Simulation summary

EuO (space group Fm-3m), (001) surface, 5.1 Å film | DFT-LDA (remark: doubtful: it includes the strain energy of another functional's geometry) | surface energy γ: 0.73 J/m^2
Ga2AlAs3(100) surface (space group Imm2), film 10.1 angstroms in thickness | rSCAN (remark: doubtful: it includes the strain energy of another functional's geometry) | surface energy γ: 0.77 J/m^2
Cu3Au-type NbIr3(111) surface, film 9.1 angstroms in thickness | PET-OMAD-S (machine-learned potential) | surface energy γ: 2.57 J/m^2
Hf2Ta3(100) surface (space group C2/m), film 20.7 angstroms in thickness | rev-vdW-DF2 | surface energy γ: 2.15 J/m^2
Ga3Al2Sb5(11-20) surface (space group R3m), film 8.8 angstroms in thickness | GGA-PBE | surface energy γ: 0.48 J/m^2
TaMo4(0001) surface (space group R-3m), film 18.2 angstroms in thickness | GGA-PBE (remark: doubtful: it includes the strain energy of another functional's geometry) | surface energy γ: 2.96 J/m^2
NaMgAs(100) surface (space group P4/nmm), film 10.9 angstroms in thickness | PET-OMAD-S (machine-learned potential) | surface energy γ: 0.63 J/m^2
RuSeTe(100) surface (space group Pmn2_1), film 7.9 angstroms in thickness | GGA-PBE | surface energy γ: 1.03 J/m^2
CdZn3O4(010) surface (space group Cm), film 8.3 angstroms in thickness | GGA-PBEsol | surface energy γ: 0.89 J/m^2
Ga4AlBi5(100) surface (space group Imm2), film 4.5 angstroms in thickness | PET-OMat-S (machine-learned potential) | surface energy γ: 0.28 J/m^2
GaAl3P3As(11-20) surface (space group R3m), film 5.8 angstroms in thickness | DFT-LDA | surface energy γ: 1.06 J/m^2
CoFe(11-20) surface (space group R-3m), film 7.6 angstroms in thickness | GGA-PBE | surface energy γ: 2.38 J/m^2